We ran HSE06+D3(BJ) on ordered In₀.₈Al₀.₂P₀.₄As₀.₆ (C2, monoclinic) and found that its calculated smallest direct gap is 1.273 eV.
We ran PBE0+D3(BJ)-ATM on Ga2AlAs2Sb (P3m1) (+1% uniaxial strain along [11-20]) and found that its calculated smallest direct gap is 1.209 eV.